Calculated properties

At the derived from HSE06, and from the study of doping limits (r2SCAN, against HSE06's band edges) level, Ga2GeS in I-42d shows a span between the two doping limits of 1.07 eV.
At the derived from HSE06, and from the study of doping limits (r2SCAN, against HSE06's band edges) level, CaAl2Si2-type BaMg2As2 in P-3m1 shows a span between the two doping limits of 2.41 eV.
According to derived from HSE06, and from the study of doping limits (r2SCAN+rVV10, against HSE06's band edges), Cu2GeSeS2 in Imm2, No. 44 has a span between the two doping limits of 1.33 eV.
At the derived from HSE06, and from the study of doping limits (r2SCAN, against HSE06's band edges) level, CaPrAlO4 in Cmcm, No. 63 shows a span between the two doping limits of 2.96 eV.
According to derived from HSE06, and from the study of doping limits (r2SCAN, against HSE06's band edges), CsNaTiO3 in Cmcm has a span between the two doping limits of 4.11 eV.
According to derived from HSE06, and from the study of doping limits (r2SCAN, against HSE06's band edges), CdZnSeS in R3m, No. 160 has a span between the two doping limits of 2.48 eV.
At the derived from HSE06, and from the study of doping limits (r2SCAN, against HSE06's band edges) level, orthorhombic MgSiN2 in Pna21 shows a span between the two doping limits of 4.07 eV.
According to derived from HSE06, and from the study of doping limits (r2SCAN, against HSE06's band edges), chalcopyrite copper aluminum disulfide has a span between the two doping limits of 1.95 eV.
According to derived from HSE06, and from the study of doping limits (r2SCAN, against HSE06's band edges), MgGa2Te4 in I-4, No. 82 has a span between the two doping limits of 0.91 eV.
According to derived from HSE06, and from the study of doping limits (r2SCAN, against HSE06's band edges), Al4C2SeS in I-4 has a span between the two doping limits of 2.04 eV.
According to derived from HSE06, and from the study of doping limits (r2SCAN+rVV10, against HSE06's band edges), BaIn2Te4 in Cccm, No. 66 has a span between the two doping limits of 1.74 eV.
At the derived from HSE06, and from the study of doping limits (r2SCAN, against HSE06's band edges) level, Ag2WO4 in P-1 shows a span between the two doping limits of 0.80 eV.
According to derived from HSE06, and from the study of doping limits (r2SCAN+rVV10, against HSE06's band edges), spinel Tm2MgSe4 has a span between the two doping limits of 2.60 eV.
At the derived from HSE06, and from the study of doping limits (r2SCAN+rVV10, against HSE06's band edges) level, Cs2Cu2TiSe4 in P4_2/mcm, No. 132 shows a span between the two doping limits of 1.85 eV.
According to derived from HSE06, and from the study of doping limits (r2SCAN+rVV10, against HSE06's band edges), K2ZnGeTe4 in I-42m, No. 121 has a span between the two doping limits of 1.10 eV.
According to derived from HSE06, and from the study of doping limits (r2SCAN+rVV10, against HSE06's band edges), RbCu2TaTe4 in Ama2 has a span between the two doping limits of 1.74 eV.
According to derived from HSE06, and from the study of doping limits (r2SCAN, against HSE06's band edges), AgZn2InTe4 in I-42m, No. 121 has a span between the two doping limits of 0.85 eV.
At the derived from HSE06, and from the study of doping limits (r2SCAN+rVV10, against HSE06's band edges) level, CsYZnTe3 in Cmcm shows a span between the two doping limits of 2.18 eV.
At the derived from HSE06, and from the study of doping limits (r2SCAN, against HSE06's band edges) level, BeCdSi2As4 in I-4 shows a span between the two doping limits of 1.19 eV.
According to derived from HSE06, and from the study of doping limits (r2SCAN+rVV10, against HSE06's band edges), CdIn2GeAs4 in I-42m, No. 121 has a span between the two doping limits of 0.64 eV.
At the derived from HSE06, and from the study of doping limits (r2SCAN, against HSE06's band edges) level, Sc2Ti2O7 in C2/m, No. 12 shows a span between the two doping limits of 2.98 eV.
According to derived from HSE06, and from the study of doping limits (r2SCAN, against HSE06's band edges), CuGaSeS in I2_12_12_1, No. 24 has a span between the two doping limits of 1.41 eV.
According to derived from HSE06, and from the study of doping limits (r2SCAN+rVV10, against HSE06's band edges), indium arsenide (InAs) has a span between the two doping limits of 2.40 eV.
At the derived from HSE06, and from the study of doping limits (r2SCAN+rVV10, against HSE06's band edges) level, ordered Hg0.25Cd0.75Te in P-43m, No. 215 shows a span between the two doping limits of 1.45 eV.
At the derived from HSE06, and from the study of doping limits (r2SCAN+rVV10, against HSE06's band edges) level, zincblende boron phosphide in F-43m, No. 216 shows a span between the two doping limits of 3.91 eV.
According to derived from HSE06, and from the study of doping limits (r2SCAN, against HSE06's band edges), Sr3AlSb3 in Cmce, No. 64 has a span between the two doping limits of 1.20 eV.
At the derived from HSE06, and from the study of doping limits (r2SCAN+rVV10, against HSE06's band edges) level, CuAlGeTe4 in I-4, No. 82 shows a span between the two doping limits of 0.49 eV.
According to derived from HSE06, and from the study of doping limits (r2SCAN, against HSE06's band edges), corundum-type In2O3 in R-3c has a span between the two doping limits of 3.96 eV.
At the derived from HSE06, and from the study of doping limits (r2SCAN, against HSE06's band edges) level, Cu2InBSe4 in I-4 shows a span between the two doping limits of 0.95 eV.
According to derived from HSE06, and from the study of doping limits (r2SCAN, against HSE06's band edges), CdZn2Se3 in Cc, No. 9 has a span between the two doping limits of 2.79 eV.
At the derived from HSE06, and from the study of doping limits (r2SCAN, against HSE06's band edges) level, chalcopyrite copper gallium telluride shows a span between the two doping limits of 1.09 eV.
At the derived from HSE06+D3, and from the study of doping limits (r2SCAN+rVV10, against HSE06's band edges) level, SbAsSe3 in Pnma, No. 62 shows a span between the two doping limits of 0.66 eV.